r2SCAN run on Pd3Co [No. 123] finished: lowest optical phonon frequency at Γ (imaginary shown as negative) = 98.40 cm-1
r2SCAN run on RuTi2Si2 [No. 71] finished: lowest optical phonon frequency at Γ (imaginary shown as negative) = 151.1 cm-1
PBEsol run on GaSc2Y2N5 [No. 71] finished: lowest optical phonon frequency at Γ (imaginary shown as negative) = -187.8 cm-1
PBEsol run on MgCdZn3S5 [R3m], +2% uniaxial strain along [1-100], other dimensions held finished: lowest optical phonon frequency at Γ (imaginary shown as negative) = 36.13 cm-1, mean clamped-ion dielectric constant = 5.727, polarization-averaged long-wavelength refractive index = 2.393
r2SCAN run on KRb3Pd2H4 [Amm2], -2.4% uniaxial strain along [010], other dimensions held finished: lowest optical phonon frequency at Γ (imaginary shown as negative) = 38.47 cm-1
HISS run on Al3BN2P2 [No. 115], +0.8% biaxial strain in the (001) plane finished: lowest optical phonon frequency at Γ (imaginary shown as negative) = 196.9 cm-1
SevenNet-0+D3(BJ) (machine-learned potential) run on TlAgRb2I4 [No. 10], on the lattice of Rb2KTlI4 finished: lowest optical phonon frequency at Γ (imaginary shown as negative) = -40.33 cm-1
GAM run on MgZn8 [I4/mmm] finished: lowest optical phonon frequency at Γ (imaginary shown as negative) = 103.7 cm-1
r2SCAN run on Ta2Ti2GeSi [P4mm], +2.25% shear strain between [110] and [001] finished: lowest optical phonon frequency at Γ (imaginary shown as negative) = 76.75 cm-1
SevenNet-l3i5 (machine-learned potential) run on TaCa3O4 [No. 13] finished: lowest optical phonon frequency at Γ (imaginary shown as negative) = -82.53 cm-1
HISS run on HfSH2 [No. 160] finished: lowest optical phonon frequency at Γ (imaginary shown as negative) = 269.7 cm-1
r2SCAN run on AlIn5N6 [No. 157] finished: lowest optical phonon frequency at Γ (imaginary shown as negative) = 96.50 cm-1, average κL at room temperature = 52.04 W m⁻¹ K⁻¹, phonon thermal conductivity κph in the plane normal to c at room temperature = 49.79 W m⁻¹ K⁻¹, lattice contribution to the c-axis thermal conductivity at room temperature = 56.55 W m⁻¹ K⁻¹, mean κ_lat of the monoisotopic crystal at room temperature = 52.35 W m⁻¹ K⁻¹
PBEsol run on PdCs2Te2 [No. 71] finished: lowest optical phonon frequency at Γ (imaginary shown as negative) = 36.42 cm-1, mean clamped-ion dielectric constant = 7.523, polarization-averaged long-wavelength refractive index = 2.743
HSE06 run on PtRh [No. 129] finished: lowest optical phonon frequency at Γ (imaginary shown as negative) = 86.54 cm-1
LDA run on CdAs2 [No. 98], -0.75% uniaxial strain along [110] finished: lowest optical phonon frequency at Γ (imaginary shown as negative) = 48.77 cm-1
PBEsol run on CrCa2SbO6 [No. 12] finished: lowest optical phonon frequency at Γ (imaginary shown as negative) = 95.59 cm-1
MACE-MPA-0 (machine-learned potential) run on ZnCuPtSr [No. 160] finished: lowest optical phonon frequency at Γ (imaginary shown as negative) = 62.52 cm-1
PBEsol run on ZnPdV4 [No. 123] finished: lowest optical phonon frequency at Γ (imaginary shown as negative) = 64.36 cm-1
MACE-MPA-0 (machine-learned potential) run on YCd2AsO6 [No. 146] finished: lowest optical phonon frequency at Γ (imaginary shown as negative) = 80.06 cm-1
PBEsol run on Ga2Ti6C [No. 123], -2% uniaxial strain along [001] finished: lowest optical phonon frequency at Γ (imaginary shown as negative) = 142.8 cm-1
r2SCAN run on Mg2Cd2ZnTe5 [R3m] finished: lowest optical phonon frequency at Γ (imaginary shown as negative) = 21.67 cm-1
PBEsol run on MoTi5Sb2 [No. 115] finished: lowest optical phonon frequency at Γ (imaginary shown as negative) = 92.36 cm-1
r2SCAN+D3(BJ)-ATM run on B3 AlP, +2.4% uniaxial strain along [111] finished: lowest optical phonon frequency at Γ (imaginary shown as negative) = 430.6 cm-1, mean clamped-ion dielectric constant = 7.345, polarization-averaged long-wavelength refractive index = 2.710, Δn (ne − no) = 0.032; vs experimental value: unstrained AlP (F-43m): refractive index = 3.027 (at 506 nm, at the band gap energy); unstrained AlP (sphalerite, F-43m): electronic permittivity = 7.5 (derived from refractive index measurements)
r2SCAN run on Co5AlTa2 [No. 21] finished: lowest optical phonon frequency at Γ (imaginary shown as negative) = 97.21 cm-1